Calculated properties

With LAK on r2SCAN geometries, we obtain for rhombohedral (R3m) InGaZnO₄ in which 6.25% of the Ga is replaced by Hf ([Hf] = 7.7×10²⁰ cm⁻³) (ordered uncharged dopants in a crystal with separate gallium and zinc layers, r2SCAN-optimized lattice of the undoped material, spin-orbit effects ignored) (remark: not checked against measurements) a calculated host bandgap before doping of 1.978 eV.

Calculations on diamond-structure Ge (Fd-3m) in which Si replaces 1.85% of the atoms (N_Si = 8.1×10²⁰ cm⁻³) (periodic arrangement of neutral dopant atoms, undoped bulk r2SCAN cell dimensions, without spin-orbit coupling, E_CBM evaluated at L) with r2SCAN meta-GGA (remark: not checked against measurements; the band edge that is followed isn't the host's outermost in this method) yield a calculated host bandgap before doping of 0.448 eV.

Calculations on Si3Ge (P-4m2) with Al on 1.56% of the Ge sites (1.9×10²⁰ cm⁻³) (ordered alloy, periodic array of neutral dopants, at the undoped r2SCAN lattice, no spin-orbit coupling) with r2SCAN meta-GGA (remark: not checked against measurements) yield a calculated host bandgap before doping of 0.553 eV.

Calculations on diamond-structure Ge (Fd-3m) in which N replaces 0.781% of the atoms (N_N = 3.4×10²⁰ cm⁻³) (periodic arrangement of neutral dopant atoms, undoped bulk r2SCAN cell dimensions, without spin-orbit coupling, E_CBM evaluated at L) with r2SCAN meta-GGA (remark: not checked against measurements; the band edge that is followed isn't the host's outermost in this method) yield a calculated host bandgap before doping of 0.448 eV.

With HSE06 on r2SCAN geometries, we obtain for 4H-SiC (space group P6₃mc) in which Ge replaces 2.78% of the Si atoms (1.3×10²¹ cm⁻³) (neutral dopant in a periodic supercell, hexagonal site with 4 C neighbors, undoped r2SCAN lattice parameters, 3m site symmetry, without SOC) (remark: not checked against measurements) a calculated host bandgap before doping of 3.137 eV.

Calculations on 2H-WS₂ (P63/mmc) with 12.5% of the W atoms replaced by V (2.3×10²¹ cm⁻³) (bulk layered structure, periodically repeated neutral impurities, r2SCAN+rVV10 lattice of the pure host, spin-orbit coupling not included) with LAK on r2SCAN+rVV10 geometries (remark: not checked against measurements) yield a calculated host bandgap before doping of 1.193 eV.

With LAK on r2SCAN geometries, we obtain for rhombohedral (R3m) InGaZnO₄ in which 6.25% of the Ga is replaced by Sn ([Sn] = 7.7×10²⁰ cm⁻³) (ordered uncharged dopants in a crystal with separate gallium and zinc layers, r2SCAN-optimized lattice of the undoped material, spin-orbit effects ignored) (remark: not checked against measurements) a calculated host bandgap before doping of 1.978 eV.

With TASK on r2SCAN geometries, we obtain for Ge-substituted SnO₂ (P42/mnm, 3.12% of the Sn sublattice, dopant concentration 8.6×10²⁰ cm⁻³) (without spin-orbit coupling, periodic arrangement of neutral dopant atoms, undoped bulk r2SCAN cell dimensions) (remark: not checked against measurements) a calculated host bandgap before doping of 2.652 eV and a calculated eigenvalue gap between occupied and empty bands of the doped system on the k-mesh used of 2.544 eV.

With HSE06 on r2SCAN geometries, we obtain for In2O3 (Ia-3) with Y on 6.25% of the In sites (1.9×10²¹ cm⁻³) (periodic array of neutral dopants, site beside 6 O, at the undoped r2SCAN lattice, site symmetry 2, no spin-orbit coupling) (remark: not checked against measurements) a calculated host bandgap before doping of 2.587 eV.

With TASK on r2SCAN geometries, we obtain for In2O3 (Ia-3) with Sc on 6.25% of the In sites (1.9×10²¹ cm⁻³) (periodic array of neutral dopants, site beside 6 O, at the undoped r2SCAN lattice, site symmetry 2, no spin-orbit coupling) (remark: not checked against measurements) a calculated host bandgap before doping of 2.665 eV.

Calculations on Bi-substituted SiGe (F-43m, 1.56% Bi occupancy on the Ge site, 3.7×10²⁰ cm⁻³) (ordered alloy, periodic dopants in charge state q = 0, undoped lattice parameters from r2SCAN, w/o SOC) with r2SCAN meta-GGA (remark: not checked against measurements) yield a calculated host bandgap before doping of 0.774 eV.